| compound | symmetry | system | theory | remark | result |
|---|---|---|---|---|---|
| amorphous In-Ga-Zn-O (In:Ga:Zn = 5:1:6) | - | Zn atom (bonded to 4 O; 3.85 Å from the defect) at an O vacancy (charge 0; the missing O was bonded to 4 In; nearest metals In at 1.5 Å, In at 2.1 Å, In at 2.2 Å, In at 2.6 Å and Zn at 3.7 Å) | LAK on r²SCAN geometries | such values missed their lab check; a learned potential made the glass | ⁶⁷Zn NQCC (C_Q) 19.3 MHz |
| freestanding (112)-oriented tetragonal HfO2 (P42/nmc) thin film with a thickness of 3 cation layers | - | symmetry-restricted bare slab, Miller indices for a 3.6 × 3.6 × 5.2 Å cell | HSE06 on r²SCAN+rVV10 geometries | not checked against measurements; keeps its phase only while its symmetry is held; the k-mesh can miss a band edge | mean ionization potential (IP) of the top and bottom surfaces 6.68 eV; electron affinity E_vac − E_C (avg. of both sides) 1.81 eV; calculated bandgap (counting any surface states) 4.87 eV |
| copper at the Σ5 (210)[001] symmetric tilt grain boundary in bcc molybdenum | - | area per solute atom of 0.89 nm² | DFT-r2SCAN | only its sign was checked against measurements | Rice-Wang change in cleavage work per impurity atom (negative when embrittling), impurity at its minimum-energy site on either cleaved surface -0.71 eV; ΔW_sep per unit area with the solute on its preferred fracture surface, at the most stable site -0.13 J m⁻² |
| gas-phase reaction ZnMe(StBu) → ZnMe + StBu | - | - | PBE0-D3(BJ) | - | interatomic distance from zinc to the sulfur atom of the leaving ligand in the reactant 2.156 Å; cumulative Wiberg-Mayer bond order of the leaving ligand to the remaining fragment 0.53; relaxed force constant of the breaking bond 207 N/m; sum of Bader atomic charges over the leaving ligand in the reactant -0.46 e; vertical electronic dissociation energy (unrelaxed fragments) 344 kJ mol⁻¹ |
| gaseous CH3CHOC(O)CH3 | - | - | ωB97M-V//ωB97X-D3(BJ) | not checked against measurements | adiabatic electron affinity (EA_a) 0.41 eV |
| Hf single atom on a free-standing 1H-MoS2 monolayer with a single O-for-S substitution in the top S layer | - | adsorbed from below | r²SCAN+rVV10 | this method missed its lab check | z coordinate relative to the sheet's mid-plane -3.17 Å |
| surface formed by adsorbing HCl on bare AlN(10-10) at an areal density of 9.7 nm⁻² | - | reaction HCl(g) → HCl(surface, split or whole), surface area of 0.93 nm² per cell | RPA@PBEsol//r²SCAN+rVV10 | not checked against measurements; a rebuilt layer, which a real surface needn't reach | mean energy change of the reaction on going from zero to this coverage -2.13 eV |
| Si dangling bond with three Si back-bonds near the SiO2/Si0.75Ge0.25(001) interface, the Si0.75Ge0.25 strained to Si | - | 0.8 Å into the Si0.75Ge0.25 from interface 2, total charge +1, reaction: Si-H + H in a bond of the channel → bare Si + H2 | DFT-HSE06 | one path at one site in one model; the H2 is bound to the site; the reactants have a lower arrangement; this method missed its lab check | forward barrier height 0.85 eV; total-energy change from initial to final state 0.47 eV |
| O atom elimination from MoOF3 upon gas-phase electron capture to leave the MoF3⁻ anion | - | - | PBE0-D3(BJ)//ωB97X-D3(BJ) | not checked against measurements; a ground state's spin is unsure | thermodynamic energy threshold E_thr at 0 K 4.59 eV |
| amorphous Ga2O3 | - | Ga atom (bonded to 4 O at 1.85 to 1.87 Å), defect-free, quenched sample 2 | r²SCAN with semicore states | such values missed their lab check; a learned potential made the glass | gallium-71 quadrupolar coupling C_Q 11.0 MHz |
| a shorted capacitor of polar (Pca21) Hf0.5Zr0.5O2 (111) between Ru(0001) electrodes | - | 6 cation planes thick, ordered alloy, at -2% biaxial strain, hcp Ru strained to fit the film, abrupt single-domain model, polarization counted from cubic fluorite | PBEsol with a finer k-mesh on r²SCAN+rVV10 geometries | the same calculation in r2SCAN+rVV10 missed its lab check; includes any change in the interface's bonding | switching-induced shift of the electron injection barrier (P away from minus toward the electrode) -0.20 eV |
| gaseous SiF2 | - | name: silicon difluoride | r²SCAN-D4//ωB97X-D3(BJ) | - | adiabatic ionization potential 10.44 eV |
| a-InGaZnO4 (6.9 OH/nm²) | - | Cl atom (in Cl4Ta; bonded to Ta, and to In of the surface) of reacted TaCl5 (split into Cl4Ta (on In and O) and Cl (on Ga)), coverage 0.86 × 10¹⁴ cm⁻² | r²SCAN+rVV10 | one small patch, and a learned potential made the glass; the surface is metastable, as it has a lower form; other products may be lower | chlorine–tantalum bond length 2.52 Å; Cl(adsorbate)-In(surface) bond distance 2.67 Å; height above the topmost non-hydrogen atom of the adsorbate-free surface 1.0 Å |
| HfO2 (polar orthorhombic, No. 29) doped with In and Nb on 6.25% and 6.25% of the cation sites respectively | - | unstressed, disorder represented by a single Hf28In2Nb2O64 quasirandom cell | r²SCAN+rVV10 | - | effective coordination of In atoms 6.6; d_mean(In), bond length 2.192 Å; effective coordination of Hf atoms 6.8; d_mean(Hf), bond length 2.130 Å; effective coordination of Nb atoms 6.5; d_mean(Nb), bond length 2.044 Å |
| bixbyite In2O3 | Ia-3 | Ti_In–O_i pair, lowest formation energy configuration for each q | DFT-r2SCAN | not checked against measurements | lowest principal elastic dipole moment at charge +1 and E_F = E_v (positive sign: defect expands the lattice) -2.5 eV; middle eigenvalue of the elastic dipole tensor, charge state +1, E_F at the valence band maximum (positive for lattice expansion) -0.6 eV; largest principal value of the elastic dipole tensor in charge state +1 with the Fermi level at the VBM (positive for lattice expansion) 2.3 eV |
| a-In-Ga-O (cation ratio In:Ga = 2:1) | - | O atom (bonded to 2 In and 1 Ga; 2.64 Å from the defect) at interstitial H (charge -1; as H on metal; nearest metals In at 1.9 Å, In at 1.9 Å, Ga at 2.5 Å, Ga at 2.6 Å and In at 3.2 Å) | DFT-r2SCAN | not checked against measurements; a learned potential made the glass; usually not the lowest form at this charge; includes a lasting rearrangement of the glass; without the cell's charged background, about 0.2 eV higher per unit of positive charge; with the core hole its sign may differ | initial-state contribution to the O 1s binding energy shift from the average over O atoms in the defect-free film 0.23 eV; defect-induced initial-state shift in the O 1s binding energy of the same atom -0.27 eV |
| solid In(C5H10NOS)(Et)2 (C5H10NOS has SMILES CCN(CC)C(=O)[S-]) | - | molecules joined by long bonds, space group P21/c, 4 formula units per primitive cell | rev-vdW-DF2 | - | average In–S bond length 2.628 Å; average In–C bond length 2.185 Å; shortest intermolecular C···H distance 2.75 Å; minimum intermolecular H–H distance 2.19 Å; shortest intermolecular S···H distance 2.98 Å; shortest intermolecular In···O distance 2.50 Å |
| the reaction TiBr4* + AlH2* → AlH2Br* + TiBr3* on Al-terminated γ-TiAl(110) | - | - | harmonic transition-state theory on r²SCAN+rVV10//rev-vdW-DF2 | the same calculation in rev-vdW-DF2 missed its lab check on barriers; a bond is so stretched that an adsorbate may be little more than its pieces; the energy of spin polarization is rev-vdW-DF2's; the slab's lower magnetic state isn't used | log10 of the backward rate constant in site⁻¹ s⁻¹ at 300 °C and unit coverages 8.9 |
| amorphous In-Ga-Zn-O (In:Ga:Zn = 3:1:2) | - | In atom (bonded to 6 O; to 5 O without the defect; 3.74 Å from the defect) at an O vacancy (charge 0; the missing O was bonded to 3 In and 1 Zn; nearest metals Zn at 1.6 Å, In at 1.9 Å, In at 2.5 Å, In at 2.9 Å and In at 3.1 Å) | DFT-r2SCAN | not checked against measurements; a learned potential made the glass; it may ionize in a larger cell; with the core hole its sign may differ | initial-state contribution to the In 1s binding energy shift from the average over In atoms in the defect-free film 0.38 eV; defect-induced initial-state shift in the In 1s binding energy of the same atom 0.15 eV |
| gaseous MoCl3(OEt)⁻ | - | quartet, anion of: trichloro(ethoxo)molybdenum | ωB97X-D3(BJ) | - | largest chlorine–molybdenum–oxygen bond angle 124 deg |
| IrSi | Pnma | Si_i defect | RPBE + transition-state theory with r²SCAN vibrations | the same calculation in r2SCAN missed its lab check on diffusion in compounds; the perfect crystal would probably distort at 0 K; a lower path may exist; the crystal distorts easily, so it may depend on the cell | base-10 logarithm of the a-axis defect diffusivity in cm²/s at 300 °C -9.8 |
| alpha-quartz SiO2 | P3221 | Sc_Si defect, total magnetic moment 1 μB for q = 0 and 0 μB for q = -1 | DFT-HSE06 | - | ΔQ (0/-1) 2.62 amu^½ Å; maximum atomic displacement between charge states 0 and -1 0.20 Å |
| H⁺ release from aqueous [SnCl(H2O)3]⁺ to form dissolved [SnCl(OH)(H2O)2] | - | - | PBE0-D3(BJ)/SMD//B3LYP-D4 with 12 explicit outer waters | the same calculation in ωB97M-V/SMD missed its lab check; the method's mean absolute error on like measurements is 2.2 log units | pKa value at 25 °C 2.7 |
| single W atom on S-deficient freestanding monolayer 1H-NbS2, one S atom removed from the top surface | - | - | rev-vdW-DF2 | not checked against measurements; a trap on the path costs more to leave; from below, a trap on the path costs more to leave | ΔE‡ for downward passage through the sheet, relative to the landing site on the upper face 1.17 eV; energy barrier for penetration through the sheet from below, measured from the landing site 1.23 eV |
| V_O + 2 H near the a-HfO2/a-InGaZnO4 interface | - | 5.7 Å into the a-HfO2 from interface 1 | HISS | one site in one model; one charge is only metastable; the passivant doesn't stay bonded at the defect; includes a wider rearrangement of the stack; the same calculation in HSE06 missed its lab check | thermodynamic transition level ε(+4/+2) relative to the valence band maximum of amorphous InGaZnO4 3.96 eV |
| antipolar orthorhombic Hf0.5Zr0.5O2 (space group Pbca) in which aluminum and cerium substitute for 12.5% and 6.25% of the cations, respectively, and 3.12% of the oxygen sites are left empty to compensate | - | unstressed, disorder represented by a single Hf13Zr13Al4Ce2O62 quasirandom cell | DFT-PBEsol | not checked against measurements | minimum pseudocubic lattice parameter 5.011 Å; intermediate axis length of the pseudocubic unit cell 5.050 Å; longest pseudocubic lattice constant 5.197 Å |
| rock salt-type GaN:Mg,Ti (8.33% Mg, 8.33% Ti, relative to all cations) | - | unstressed, disorder represented by a single Ga40Mg4Ti4N48 quasirandom cell | DFT (LDA) | not checked against measurements | lattice parameter a 4.194 Å |
| reaction SiH2F2(a) → SiHF2(a) + H(a) on δ-Ni2Si(100), Ni termination, b < a < c axis convention | - | - | optB88-vdW//rev-vdW-DF2 | the same calculation in rev-vdW-DF2 missed its lab check; it probably has a faster way to split | activation energy (E_a) relative to the adsorbed reactant state 0.11 eV; transition-state energy relative to the gas-phase reactant -1.52 eV |
| reaction Si(CH3)3(OC(CF3)(CHC(CF3)(O)))* → hfac* + Si(CH3)3* on Cu(111) | - | hfac: hexafluoroacetylacetonate | harmonic transition-state theory on RPBE//rev-vdW-DF2 | - | log10 of the backward rate constant in site⁻¹ s⁻¹ at 300 °C and unit coverages -4.8; log10 γ at 300 °C, γ = reaction probability per gas-surface collision -35.7 |
| the gas-phase reaction TaCl4(Me-amd) → TaCl4 + Me-amd | - | Me-amd: N,N'-dimethylacetamidinato | PBE0-D3(BJ) | not checked against measurements | bond-breaking enthalpy at 298 K 373.1 kJ mol⁻¹; entropy of reaction at 298 K and 1 bar 186 J/(mol K) |
| aqueous [Co(C2H7NO)(H2O)4]³⁺ | - | octahedral, singlet, ligand bound by 1 alcohol OH and 1 amine N, protonated at coordinated alcohol O; ligand, in any protonation state: ethanolamine | ωB97M-V/SMD//B3LYP-D4 with no outer waters | - | highest occupied molecular orbital (HOMO) energy -12.173 eV; LUMO energy level (E_LUMO, potentially a diffuse state) -1.293 eV; solvation free energy (continuum model) -1922.3 kJ mol⁻¹; dipole moment (origin at the center of mass) 3.64 D |
| 180° DW on (100) in tetragonal PbTi0.583Zr0.417O3 | - | random solid solution, one 180-site model | LDA on r²SCAN+rVV10 geometries | not checked against measurements | domain wall formation energy per unit area 134 mJ/m² |